Simulation summary

BaMg2Ge2 in I4/mmm, (001) surface, ending in half a plane of Ba over Ge
functional: DFT-r2SCAN
vertical relaxation of surface barium (negative towards the centre of the slab): -0.09 angstrom

BeSiP2 in I-42d, interstitial P
functional: r2SCAN with HSE06 band edges
remark: further charges may be stable
zero-phonon line (ZPL) for hole capture at q = -1: 1.22 eV
E_rel (h⁺ capture at q = -1): 0.19 eV
mean phonon energy of the q → q + 1 hole-capture transition with q = -1: 48 meV
HR factor S, lower limit (h⁺ capture, charge state -1): 3.9
classical hole capture barrier from the configuration coordinate diagram (initial charge -1): 1.45 eV
peak emission energy Eem for hole capture at charge -1 (if radiative): 1.04 eV

MoCoB(0 0 1) surface in Pnma, outermost layer Co, subsurface B
functional: DFT-r2SCAN
vertical relaxation of surface cobalt (negative towards the centre of the slab): -0.17 angstrom

BaAuGa in P213, (110) surface, ending in Ba over BaAuGa
functional: DFT-r2SCAN
surface formation energy: 0.73 J/m²